formula & symmetry & theory & remark & result \\
\hline
Na₂MnNp₂S₆ (sodium manganese neptunium sulfide) & C2/m, no. 12 & r²SCAN & - & centre of gravity of the occupied S 3p states with respect to the top of the valence band -2.36 eV \\
HfSe₃O₉ & Cc, no. 9 & r²SCAN & - & Vzz(Hf) -6.73 ×10²¹ V/m²; ηQ(Hf) 0.88; unsigned quadrupole coupling constant (QCC) of Hf 548 MHz; highest pure quadrupole resonance frequency of hafnium 108 MHz \\
KCr₂Te₄ (potassium chromium telluride) & P2/m, no. 10 & r2SCAN+rVV10 & - & shortest Cr–Te distance 2.71 Å; shortest K–Te distance 3.49 Å \\
K₃ThF₇ (potassium thorium fluoride) & Cm, no. 8 & r²SCAN & - & E above hull 31 meV/atom; cohesive energy per atom 5.02 eV/atom; density ρ 3.70 g cm⁻³; energy of formation including the spin-orbit interaction -3.689 eV/atom \\
K₃LiPb₃O₈ (potassium lithium lead oxide) & R3̄m, no. 166 & r²SCAN & - & bandgap pressure coefficient αP 51.6 meV/GPa; theoretical volume deformation potential of the band gap aV -3.60 eV; theoretical direct band gap deformation potential ∂Eg,dir/∂ln V -3.60 eV; bulk modulus of elasticity 69.9 GPa \\
YHg intermetallic & Pm3̄m, no. 221 & r²SCAN & - & unscreened plasma energy of the conduction electrons 4.86 eV; ħω of the lowest plasmon 7.22 eV; fraction of incident sunlight absorbed by an opaque specimen 46 %; visible light transmittance of a 10 nm film 27 %; mean imaginary dielectric constant ε₂ due to interband transitions at wavelengths of 800 to 2500 nm 13 \\
C₂₂H₁₈Cu₄I₄N₄S₂ & P1̄, no. 2 & r2SCAN+rVV10 shifted to the HSE06 gap & - & n(589 nm) at 39° from the b axis 1.86; refractive index for 589 nm light polarised at an angle of 33° to the a-axis 2.15; n(589 nm) at 51° from the b axis 2.38 \\
Rb₂LiPa₂Se₆ (rubidium lithium protactinium selenide) & C2/m, no. 12 & r2SCAN+rVV10 shifted to the HSE06 gap & - & refractive index along the b axis at 589 nm 2.13; refractive index (589 nm, nearly ⊥ ab plane) 2.32; refractive index for 589 nm light polarised at an angle of 3° to the a-axis 2.59 \\
Rb₃Ba₂UO₆ (rubidium barium uranium oxide) & C2/m, no. 12 & r2SCAN+U & - & net spin moment 0.08 μ_B/atom \\
Ni₆Zn₅Al intermetallic & P2/m, no. 10 & r²SCAN & metallic, and in good metals electrons carry most of the heat & electronic thermal conductivity at room temperature from the Wiedemann–Franz law (PBEsol) 170 W/(m·K); Pugh ratio (K/G) 2.29; longitudinal wave speed cL 5.67 km/s; S-wave velocity VS 2.98 km/s; Debye velocity 3.33 km/s; Debye temperature θD 438 K; minimum phonon thermal conductivity 1.3 W/(m·K) \\
C₁₁H₁₅BO₃ & P1̄, no. 2 & r²SCAN & - & r2SCAN band gap without spin-orbit coupling 3.67 eV \\
KCaCeBr₆ (potassium calcium cerium bromide) & P3̄1c, no. 163 & r2SCAN+U & - & number of electrons in occupied 3p states per K atom 6.0; centre of gravity of the occupied K 3p states with respect to the top of the valence band -13.08 eV; number of electrons in occupied 5d states per Ce atom 1.6; number of electrons in occupied 4f states per Ce atom 1.2; centre of gravity of the occupied Ce 4f states with respect to the top of the valence band -0.14 eV; number of electrons in occupied 4p states per Br atom 5.6 \\